crystal, case, method, remark, Bader charge of the Zn atom [e], total Bader charge of the ligands [e], outward displacement of the Zn atom [Å], length of the Zn atom's shortest bond to the surface [Å], number of the Zn atom's remaining bonds to the surface
ZnF2(110), "top Zn atom (originally bonded to 5 F) carrying 2 H (the surface has 2 F fewer), 1.65 nm² cell", r2SCAN+rVV10, a state may be metastable, 1.27, -0.92, -0.36, 2.03, 3
"surface-fluorinated wurtzite ZnO(101̄0), θ(F) = 11.9 nm⁻²", "top Zn atom (originally bonded to 4 F and 1 O) carrying 1 PEt3, 1.34 nm² surface cell", r2SCAN+rVV10, "a state may be metastable; the surface is metastable, as it has a lower form", 1.23, 0.37, 0.05, 1.99, 4
δ-ZnCl₂(100) surface, "top Zn atom (originally bonded to 4 Cl) carrying 1 N2H4, 1.82 nm² surface cell", r2SCAN+rVV10, -, 1.21, 0.15, 0.44, 2.37, 4